DFT results

## trigonal F6HgKSc (P-31c)
r²SCAN results
m* of holes parallel to the (001) plane: 11 m₀

## monoclinic C2H10Cr2N2O7 (C2/c)
r²SCAN+U+rVV10 results
m*h,∥c: 3.8 m₀
mh* (⊥ bc plane): 30 m₀
hole effective mass along [010]: 37 m₀

## trigonal AsF6KNi (P3)
r²SCAN+U results
m* of holes parallel to the (001) plane: 8.2 m₀

## RbGaSbH (P3m1)
r²SCAN+rVV10 results
m* of holes parallel to the (001) plane: 0.27 m₀
m*h,∥c: 12 m₀

## monoclinic BC3F5K (P21/c)
r²SCAN results
mh* along a: 5.7 m₀

## monoclinic AuLaOSe (P21)
r²SCAN+rVV10 results
hole effective mass along [010]: 0.77 m₀
mh* along a: 0.85 m₀
mh* (⊥ ab plane): 45 m₀

## triclinic C10H10N4OS (P-1)
r²SCAN+rVV10 results
m*h (17° off [1−10]): 1.6 m₀
effective mass of holes in the [110] direction: 2.9 m₀

## CrO(PO4) (Cc)
r²SCAN+U results
m*h (12° off [10−1]): 3.2 m₀
hole effective mass along [010]: 3.8 m₀
m*h (7° off [101]): 7.6 m₀

## trigonal As2S6Sn3 (P-3)
r²SCAN+rVV10 results
m* of holes parallel to the (001) plane: 0.24 m₀
m*h,∥c: 0.30 m₀

## monoclinic Cl2IRh (C2/m)
r²SCAN+rVV10 results
m*h (10° off [10−1]): 0.99 m₀
hole effective mass along [010]: 1.7 m₀
m*h (9° off [101]): 2.7 m₀

## trigonal Cl8KMn2Rb3 (P-3m1)
r²SCAN+U+rVV10 results
m* of holes parallel to the (001) plane: 5.9 m₀

## triclinic C9H10EuN3O9 (P-1)
r²SCAN+rVV10 results
m*h,∥c: 3.6 m₀
valence-band hole effective mass at an angle of 5° to the reciprocal axis a*: 34 m₀

## tetragonal Bi4F13Tl (I-4)
r²SCAN results
m* of holes parallel to the (001) plane: 26 m₀
m*h,∥c: 18 m₀

## monoclinic C2Cs2O6Pd (C2/m)
r²SCAN results
hole effective mass along [010]: 1.5 m₀

## rhombohedral Bi2LiMnO6 (R3)
r²SCAN+U results
m* of holes parallel to the (001) plane: 3.9 m₀
m*h,∥c: 18 m₀

## hexagonal H9RaRe (P63/mmc)
r²SCAN results
m* of holes parallel to the (001) plane: 1.9 m₀
m*h,∥c: 1.1 m₀

## orthorhombic Ag2CaF6Ni (Pmmn)
r²SCAN+U results
mh* along a: 8.8 m₀
hole effective mass along [010]: 20 m₀

## rhombohedral Bi2PbSe2Te2 (R-3m)
r²SCAN+rVV10 results
m* of holes parallel to the (001) plane: 0.21 m₀
m*h,∥c: 0.33 m₀

## BiInWO6 (P-31c)
r²SCAN results
m* of holes parallel to the (001) plane: 0.59 m₀
m*h,∥c: 0.53 m₀

## monoclinic InNa3O6Tl2 (C2/m)
r²SCAN results
hole effective mass along [010]: 2.6 m₀
mh* along a: 3.2 m₀
mh* (⊥ ab plane): 11 m₀

## EuCm3V4O16 (C222)
r²SCAN results
mh* along a: 5.2 m₀
hole effective mass along [010]: 38 m₀
m*h,∥c: 47 m₀

## CuAsSe2 (Pna21)
r²SCAN results
mh* along a: 0.72 m₀
hole effective mass along [010]: 1.2 m₀
m*h,∥c: 1.2 m₀

## tetragonal AlCa2O6Ta (I4/m)
r²SCAN results
m* of holes parallel to the (001) plane: 3.0 m₀
m*h,∥c: 1.2 m₀

## monoclinic K2MoO2S2 (C2/c)
r²SCAN+rVV10 results
m*h,∥c: 1.1 m₀
hole effective mass along [010]: 1.4 m₀

## triclinic Hf7O16Si (P1)
r²SCAN results
hole effective mass at 15° from the normal to the ab plane: 4.3 m₀
m*h (16° off [110]): 9.1 m₀
m*h (6° off [1−10]): 18 m₀

## triclinic C13H12BF2N3 (P-1)
r²SCAN+rVV10 results
hole effective mass at 4° from the a axis: 2.0 m₀
m*h (10° off [01−1]): 24 m₀

## Cu3TaTeS3 (R3m)
r²SCAN results
m* of holes parallel to the (001) plane: 0.84 m₀
m*h,∥c: 0.72 m₀

## Tl3TeCl7 (Cm)
r²SCAN+rVV10 results
hole effective mass at 2° from the a axis: 0.76 m₀
hole effective mass along [010]: 1.6 m₀
hole effective mass at 2° from the normal to the ab plane: 4.2 m₀

## triclinic C17H10ClN3O2 (P-1)
r²SCAN+rVV10 results
hole effective mass at 8° from the normal to the ab plane: 6.8 m₀
hole effective mass at 3° from the b axis: 11 m₀

## trigonal Au3KTe2 (P-3m1)
r²SCAN+rVV10 results
m* of holes parallel to the (001) plane: 0.34 m₀
m*h,∥c: 0.75 m₀

## trigonal Cu2H6K3Na (P-3m1)
r²SCAN results
m* of holes parallel to the (001) plane: 2.4 m₀
m*h,∥c: 7.2 m₀

## monoclinic CeFe2GeO6 (C2/m)
r²SCAN+U results
hole effective mass along [010]: 2.5 m₀
m*h,∥c: 24 m₀